Computed values

Formula	Space group	Case	Theory	Remark	Result
Cu2Bi2O2SSe	No. 99	-	MACE-MPA-0+D3(BJ) (machine-learned potential)	-	lowest optical-branch frequency at the BZ center (negative for an imaginary mode) 54.29 cm^-1
Ti10CuSb5	No. 5	substitutional tungsten impurity at the titanium site (WTi) (6-fold site), sublattice concentration 1/20	HSE	-	average DOS within approximately ±0.4 eV of the Fermi level 0.541 states/eV per atom
Be2ZnHgS4	No. 6	-	GGA-PBEsol	-	V/N 18 Å³/atom
Nb2Mn3Pt	R-3m	-	GGA-PBEsol	-	a 4.728 Å; c 12.62 Å
Zn2ZrTi3O10	Cm	-	GW (G0W0 from r2SCAN)	-	calculated E_gap 4.7 eV
HfPtPb	-	(110) film, about 11 Å thick, with Sn for the outermost Pb	SOGGA	-	average DOS within approximately ±0.2 eV of the Fermi level 0.544 states/eV per atom
(110) Cs2NaTiBr6 surface	No. 225	slab thickness = 15.4 Å	r²SCAN	doubtful: the reference from which the result counts may be unsound	surface energy 0.1 J/m2
(100) CsLiMgS2 surface	No. 119	slab thickness = 8.3 Å	HSE	-	mean NN distance 2.618 Å; z_max − z_min of the slab's atomic positions 10.03 Å; minimum interatomic distance 2.342 Å